First-principles data

| crystal | symmetry | case | theory | remark | result |
|---|---|---|---|---|---|
| Ni12GaTe20Cl3 | P-3m1 | - | r2SCAN+rVV10 | - | E_f -0.33 eV/atom |
| Al17P18H3 | R3m | - | r2SCAN meta-GGA | - | signed distance to the hull of all other phases (positive above) 29 meV per atom |
| Mg2Al2GeTe3 | P21 | - | HSE06 hybrid DFT | - | calculated bandgap 1.87 eV |
| NaCl-type LaP | - | - | HSE06 hybrid DFT | - | calculated bandgap 0.13 eV |
| Hf2GeN | P63/mmc | (10-10) facet | r2SCAN meta-GGA | - | surface energy γ 1.48 J/m^2 |
| RbCu3Al4O8 | R-3m | - | r2SCAN meta-GGA | - | mean atomic volume 10.5 Å^3/atom |
| Sr4Cd2As2Se3 | P-3m1 | neutral Se monovacancy (V_Se) | r2SCAN+rVV10 | - | M_tot(with vacancy) − M_tot(pristine) 0.00 Bohr magnetons |
| C3AsN3F8 | C2/c | - | an optimally tuned hybrid (PBE-based, with a spin-orbit correction) | - | calculated direct–fundamental bandgap difference (optimally tuned hybrid functional) 0.00 eV |
| CdSb2O6 | P-31m | - | r2SCAN meta-GGA | - | incompressibility 128 GPa |
| BaPd3Si | Imma | - | r2SCAN meta-GGA | - | magnetic moment 0.00 μB per atom |
| Li2MgSiTe4 | I-4 | (101) surface | r2SCAN+rVV10 | may be polar | surface energy γ 0.46 J/m^2 |
| MgSnO3 | R3c | - | r2SCAN meta-GGA | - | r2SCAN-calculated ε_inf 3.74 |
| K2Au3Te3 | Fdd2 | - | r2SCAN meta-GGA | - | mean atomic volume 33.1 Å^3/atom |
| Sc6Hf2N7 | P-3m1 | - | DFT (PBEsol) | - | density 6.73 g/cc; signed distance to the hull of all other phases (positive above) 37 meV per atom; density of states at the Fermi level 0.20 per eV per atom |
| NiRhAl2 | Fm-3m | (211) facet, spin polarisation off | r2SCAN+rVV10 | - | E_vac − EF 4.51 eV |
| B2 CoGa | Pm-3m | - | r2SCAN meta-GGA | - | transport spin polarisation Pt (negative for minority spin) 0.00 %; minimum plasma frequency over all directions 4.61 eV; plasma frequency maximized over polarization directions 4.61 eV; resistivity scaling figure of merit ρ0 × λ 13.4 10⁻¹⁶ Ω m²; best-axis ρλ product 13.4 10⁻¹⁶ Ω m²; (ρλ)_max (worst axis) 13.4 10⁻¹⁶ Ω m² |
| ZnBeSe2 | Pmc21 | - | the study of doping limits (r2SCAN, against HSE06's band edges) | - | p-type doping limit relative to the valence band maximum -0.76 eV; n-type doping limit below the CBM 0.93 eV |
| LiCaMgPd13Si2 | P4mm | - | r2SCAN meta-GGA | - | G 46 GPa; modulus of elasticity 125 GPa |
| SmNiSn | Pnma | (101) facet | r2SCAN meta-GGA | - | molecular CH4 adsorption energy (DFT, r2SCAN) -0.25 eV |
| Ag12TcAs3Se16 | Cm | (021) facet | r2SCAN+rVV10 | - | surface energy γ 0.31 J/m^2 |
| LiZn2InSeS3 | Pmn21 | (110) facet | r2SCAN+rVV10 | - | semi-local DFT ionization potential (IP) 6.15 eV; electron affinity (semilocal DFT) 3.74 eV |
| Ca3Al2F12 | Ia-3d | - | r2SCAN+rVV10 | - | incompressibility 67 GPa |
| Hf15Ni29CdAl15 | I-4 | - | r2SCAN meta-GGA | - | density 9.71 g/cc; cohesive energy per atom 5.36 eV/atom; density of states at the Fermi level 0.696 per eV per atom |
| Cu6InGe | P4/mmm | (112) surface | r2SCAN meta-GGA | - | E_vac − EF 4.72 eV |
| Zn4Be6Ge3Si7N20 | Pm | - | derived from a search for surface states (r2SCAN) | - | semi-local surface gap normalised to the bulk value, Eg,surf/Eg,bulk 96 % |
| La5Co12Al54 | P6/mmm | - | r2SCAN meta-GGA | - | magnetic moment 0.00 μB per atom |
| Lu8Hf3Se18 | Cm | - | r2SCAN+D4 | - | E_f -1.90 eV/atom |
| WMoTe4 | Cm | - | vdW-DF-cx | - | density 8.78 g/cc; signed distance to the hull of all other phases (positive above) 16 meV per atom |
| YGa | Cmcm | (010) facet, slab: large | RPBE | - | DFT (RPBE) adsorption energy for H* -0.14 eV |
| V2SiO4 | Pmma | neutral Si monovacancy (v_Si), silicon-rich environment | r2SCAN meta-GGA | - | defect formation enthalpy ΔHf 2.35 eV |
| wurtzite AlP | P63mc | interstitial H | r2SCAN+rVV10, against HSE06's band edges | - | donor level below the CBM 1.40 eV; acceptor ionisation energy (EA − EV) 1.27 eV; energy separation between the deepest defect level and the nearest band edge 1.27 eV; E_f(H_i⁺, EF = E_VBM) 0.94 eV |
| Rh7PdZn6Te | Pmm2 | - | r2SCAN meta-GGA | - | E_f -0.41 eV/atom |